Simulation summary

TaZn in P4/mmm was studied in r2SCAN meta-GGA, where its number of electrons in occupied 5d states per Ta atom equals 4.4, its band center ε_5d − EF of occupied Ta states equals -1.91 eV, its number of electrons in occupied 3d states per Zn atom equals 9.9 and its band center ε_3d − EF of occupied Zn states equals -7.21 eV.
CaMgSc₂ in P4mm was studied in r2SCAN meta-GGA, where its number of electrons in occupied 3d states per Sc atom equals 1.9 and its band center ε_3d − EF of occupied Sc states equals -0.86 eV.
Within r2SCAN meta-GGA, AgBa₂Ga₄In₃ in P-4m2 is found to have a number of electrons in occupied 5p states per In atom of 2.3, a band center ε_5p − EF of occupied In states of -3.09 eV, a number of electrons in occupied 4s states per Ga atom of 1.2, a band center ε_4s − EF of occupied Ga states of -6.15 eV, a number of electrons in occupied 4p states per Ga atom of 2.4 and a band center ε_4p − EF of occupied Ga states of -2.62 eV.
Within r2SCAN meta-GGA, SrScAu2Ga2 in P-3m1 is found to have a number of electrons in occupied 4p states per Ga atom of 2.8 and a band center ε_4p − EF of occupied Ga states of -2.44 eV.